crystal	case	method	remark	core-level Cu 2p3/2 binding energy (from the Fermi level, calibrated to one measured line) [eV]	core-level Cu 2p3/2 binding-energy shift (relative to the substrate's own line) [eV]
clean Cu(111)	surface Cu atom (bonded to 9 Cu, and to Mo of the adsorbate; 0.1 Å below the adsorbate-free surface's top heavy atom) beside reacted MoOCl4 (split into Cl3MoO (on Cu) and Cl (on Cu)), adsorption density 1.14 nm⁻²	RPBE ΔSCF on r2SCAN+rVV10 geometries	its lab check passed, but had no case like this; other products may be lower	932.92	0.11